Within r2SCAN+rVV10 with HSE06 band edges, interstitial Fe in zinc-blende InSb in F-43m (remark: a lower state may be missing; a further charge may be stable; this method missed its lab check) is found to have a lowest stable charge state q of 0.00 e.
Within ωB97M-V//ωB97X-D3(BJ) (ωB97X-V for some structures), the reactant complex of the gas-phase oxidative addition Ru(cymene) + HI → RuH(cymene)I (triplet; cymene: p-cymene) (remark: not checked against measurements) is found to have an enthalpy change from the free reactants at 298 K of -74.3 kJ mol⁻¹.
Within r2SCAN ΔSCF on r2SCAN+rVV10 geometries, an O atom (in C3H6O; bonded to C, and to Si of the surface) of reacted acetone (inserted into a surface Si-O bond) on dried amorphous SiO2, with strained, exposed Si and 1.4 free OH per nm² (coverage 0.69 per nm²) (remark: not checked against measurements; one small patch, and a learned potential made the glass; the surface is metastable, as it has a lower form; other products may be lower) is found to have a core-level O 1s binding-energy shift (relative to O bonded to C in gaseous acetone) of 0.15 eV, an initial-state part of the O 1s shift (relative to O bonded to C in gaseous acetone) of 1.29 eV and a final-state (screening) part of the O 1s shift (relative to O bonded to C in gaseous acetone) of -1.14 eV.
Within r2SCAN, a Zn atom (bonded to 4 O; 2.39 Å from the defect) at interstitial H (charge +1; as a hydroxyl; nearest metals Ga at 2.3 Å, Zn at 2.4 Å, Zn at 2.7 Å, Zn at 2.7 Å and Ga at 3.2 Å) in amorphous multicomponent oxide with In, Ga and Zn cations in a mole ratio of 1:3:2 (remark: not checked against measurements; a learned potential made the glass; without the cell's charged background, about 0.2 eV higher per unit of positive charge; with the core hole its sign may differ) is found to have an initial-state ΔBE(Zn 1s) vs. the Zn mean in the defect-free film of 0.43 eV and an initial-state contribution to the Zn 1s binding energy shift, referenced to the same atom with no defect present of 0.47 eV.
Within RPBE//rev-vdW-DF2, loss of one F atom from adsorbed CH₃F to the surface, forming CH₃* and F*, on Si-terminated WSi₂(112) in the tetragonal phase is found to have an activation energy from the adsorbed reactant of 0.59 eV and an E_TS relative to the gas-phase reactant of 0.65 eV.
the dissociation of Al(N(CH₃)₂)Cl* into AlCl* and N(CH₃)₂* on Al/Rh-terminated RhAl(110) was studied in optB88-vdW//rev-vdW-DF2 (remark: this method puts whole depositions too far uphill), where its ΔE_rxn (species adsorbed separately) equals 0.56 eV.
a free pair of neutral helium and niobium atoms (lowest electronic state found, head-on collision, by centre-of-mass energy) was studied in scalar-relativistic PBE0 (remark: not checked against measurements), where its turning-point distance for a collision energy of 1 eV equals 1.596 Å, its turning-point distance for a collision energy of 3 eV equals 1.396 Å, its turning-point distance for a collision energy of 10 eV equals 1.152 Å, its turning-point distance for a collision energy of 30 eV equals 0.905 Å, its turning-point distance for a collision energy of 100 eV equals 0.640 Å and its turning-point distance for a collision energy of 300 eV equals 0.4422 Å.
Within r2SCAN ΔSCF, a Ga atom (neighbours O at 1.83, 1.84 and 1.89 Å; H at 1.59 Å; nearest metal Zn at 3.09 Å; 1.59 Å from the defect) at an O vacancy holding one H (charge -1; as H on metal; the missing O was bonded to 2 In, 1 Ga and 1 Zn; nearest metals Zn at 1.8 Å, Ga at 1.9 Å, In at 2.0 Å, In at 2.6 Å and In at 3.8 Å) in low-density amorphous InGaZnO₄ (5.24 g/cm³) (remark: not checked against measurements; a learned potential made the glass; it may ionize in a larger cell; metals trap two of the electrons, and in HSE06 such forms are almost never as stable as charge +1; without the cell's charged background, about 0.2 eV higher per unit of positive charge) is found to have a Ga 2p chemical shift in binding energy, referenced to the average of all Ga sites in the defect-free film of -0.22 eV.
Cl on O's site in amorphous In-Ga-Zn oxide (In:Ga:Zn = 1:2:1) (at an O site originally bonded to Ga at 1.84 Å, Ga at 1.93 Å, In at 2.10 Å, Zn at 2.30 Å, Fermi level at the conduction band minimum, against ½Cl2 and ½O2) was studied in r2SCAN (remark: a learned potential made the glass; not checked against measurements; one site in one model; includes a lasting rearrangement of the glass), where its E_form, charge state +1 equals 1.98 eV.
Within transition-state theory on rev-vdW-DF2//r2SCAN+rVV10, the reaction N-H* + HfCpCl3 → N-Hf(C5H5)Cl2* + HCl (HfCpCl3 = trichloro(cyclopentadienyl)hafnium) on AlN(0001), with NH2 on three in four of the top Al atoms and NH3 on the rest (1.00 nm² cell, gas at 10 Pa) (remark: this method missed its lab check on sticking probabilities; the polar slab has an unscreened field) is found to have a k_B T² d ln k/dT for the reaction from the adsorbed state at 250 °C of 1.12 eV, a log10(k/s⁻¹) from the adsorbed state at 250 °C of -0.3 and a log10 of the reactive uptake coefficient at 250 °C of -13.4.
Within r2SCAN, oxygen interstitial defect in amorphous In-Ga-Zn oxide of metal composition In:Ga:Zn = 2:3:1 (at a site where it rests at charge 0 as a peroxide ion, with O bonded to Ga at 1.94 Å, In at 2.12 Å, and O bonded to Ga at 2.00 Å, In at 2.61 Å) (remark: a learned potential made the glass; not checked against measurements, and a related check on crystals missed; the RPA puts such levels lower in energy; one site in one model; includes a lasting rearrangement of the glass) is found to have a (0/2−) thermodynamic transition level below the conduction band edge of 1.34 eV.
the aqueous cleavage of the Si-O bond of Si(OSiH3)3-OH (a cluster model of SiO2) by HF with acetic acid (3 further explicit waters, etchant at 1 mol/L, its parts already together, associative path) was studied in ωB97M-V/SMD//B3LYP-D4 (remark: this method missed its lab check; the change with temperature is unreliable), where its Gibbs free energy of activation ΔG‡ at 80 °C for the greatest climb from the reactants or any previously reached minimum equals 65.5 kJ mol⁻¹ and its decadic logarithm of the Eyring–Polanyi rate per bond in s⁻¹ at 80 °C with the pre-formed etchant complex at 1 mol dm⁻³ equals 3.2.
Within PBEsol ΔSCF on r2SCAN+rVV10 geometries, a surface Hf atom (bonded to 5 O, and to O of the adsorbate; 0.8 Å below the adsorbate-free surface's top heavy atom) beside intact adsorbed MeOH on bare (001) surface of monoclinic HfO₂ (coverage 0.95 per nm²) (remark: its lab check passed, but had no case like this; the surface is metastable, as it has a lower form; at best metastable, as a reacted form is lower; less sure for a transition metal in a compound) is found to have a Hf 4f7/2 chemical shift referenced to the substrate's own Hf 4f7/2 line of 0.12 eV.
The band of the wag of GeH2 bonded to Ge (one mode per cell) at the reacting site after the step Ge2H6(g) → Ge2H5* + H* (at neighbouring atoms of two dimers in one row (bare Si and bare Si)) on clean Si(001)-2×1 (2.4 nm² cell) was studied in PBEsol (remark: not checked against measurements; the product may have lower forms; rough, from few k-points), where its in-plane IR intensity per cell (x + y) equals 56 km/mol.
Within r2SCAN+rVV10, the reaction SiCl2(g) + Cl* → SiCl3* (insertion in a surface bond) at a surface Si atom on Cl-covered Si(001)-2×1, with one P atom just under the site (2.36 nm² cell) is found to have a Si–Si distance for the bond formed in the reaction, in the product of 2.37 Å and a formed Si-Cl bond length in the final state (FS) of 2.02 Å.
Within PBE0-D3(BJ)//ωB97X-D3(BJ), the gas-phase bond fission of CoF₃ yielding CoF₂ + F (remark: not checked against measurements) is found to have a bond dissociation energy at 0 K of 3.00 eV.
the gas-phase reaction ZnMeBr → ZnBr + Me was studied in a collision-limit estimate on PBE0-D3(BJ) (remark: not checked against measurements), where its log10(k∞,max/s⁻¹) at 200 °C equals -15.0, its log10(k∞,max/s⁻¹) at 300 °C equals -9.2 and its log10(k∞,max/s⁻¹) at 400 °C equals -5.2.
Within binary-encounter-Bethe (BEB) theory on Hartree-Fock orbitals with an ωB97M-V threshold, gaseous VMe2 (name: dimethylvanadium) (remark: not checked against measurements; Hartree-Fock's electronic state may differ from DFT's) is found to have a total ionisation cross section σ_ion for 50 eV electrons of 10.2 Å², a total ionisation cross section σ_ion for 70 eV electrons of 10.6 Å², a total ionisation cross section σ_ion for 100 eV electrons of 10.3 Å², a total ionisation cross section σ_ion for 200 eV electrons of 8.15 Å², a total ionisation cross section σ_ion for 500 eV electrons of 4.83 Å² and a total ionisation cross section σ_ion for 1000 eV electrons of 2.94 Å².
Within scalar-relativistic CCSD(T), a free pair of neutral cesium and tantalum atoms (lowest electronic state found, relative to the separate atoms) (remark: not checked against measurements; lacks spin-orbit coupling, which matters here) is found to have an interaction potential at an internuclear distance of 1.2 Å of 141.8 eV, an interaction potential at an internuclear distance of 1.3 Å of 96.83 eV, an interaction potential at an internuclear distance of 1.4 Å of 65.89 eV, an interaction potential at an internuclear distance of 1.5 Å of 44.67 eV, an interaction potential at an internuclear distance of 1.6 Å of 30.35 eV and an interaction potential at an internuclear distance of 1.8 Å of 13.91 eV.
the reaction Ti(CH3CH(CH3)O)4(NH3)* → Ti(CH3CH(CH3)O)4* + NH3* on N/Ti-terminated TiN(100) was studied in harmonic transition-state theory on r2SCAN+rVV10//rev-vdW-DF2 (remark: the same calculation in rev-vdW-DF2 missed its lab check on barriers; no saddle was found on the path), where its log10(k_f/s⁻¹) at 200 °C equals 12.1, its log10(k_f/s⁻¹) at 300 °C equals 13.0, its log10(k_f/s⁻¹) at 400 °C equals 13.1 and its log10(k_rev/s⁻¹) at 300 °C, per site at unit coverages equals 8.9.
the reaction IrO(MeCp)* → IrO* + (MeCp)* on Ir(211) was studied in rev-vdW-DF2, where its Ir-C separation at the saddle point for the dissociating bond equals 2.41 Å, its imaginary frequency of the transition state (magnitude, rigid slab) equals 88 cm^-1, its net Bader charge of the adsorbate at the transition state equals -0.78 e and its zero-point energy contribution to the forward activation barrier equals -0.12 eV.
Within optB88-vdW//rev-vdW-DF2, the reaction AlH(N(CH3)3)* → AlH* + N(CH3)3* on Cu(111) (remark: the same calculation in rev-vdW-DF2 missed its lab check) is found to have an activation energy from the adsorbed reactant of 0.64 eV.
Within HSE06, (Ca, Mo) co-doped monoclinic HfO₂ (P21/c) with 6.25% Ca and 6.25% Mo on the cation sites (stress-free, one quasi-random Hf28Ca2Mo2O64 cell) (remark: not checked against measurements) is found to have a shortest pseudocubic lattice parameter of 5.132 Å, an intermediate pseudocubic lattice parameter of 5.176 Å and a long-axis lattice parameter of the pseudocubic cell of 5.316 Å.
Within r2SCAN+rVV10, tetrakis(dimethylamido)hafnium adsorbed on a full inhibitor layer of trichloro(propyl)silane (bound by Si(nPr)Cl3 + H* → SiC3H7Cl2* + HCl; 2.6 per nm²), less one molecule per cell, on amorphous Si₃N₄ surface with 4.3 NH₂ nm⁻² and 4.3 NH nm⁻² (1.16 nm² cell) (remark: not checked against measurements; a better pose may have been missed; one patch of a glass that a learned potential made; the slab has a lower form) is found to have an adsorption energy of the intact molecule, negative when bound of -0.63 eV.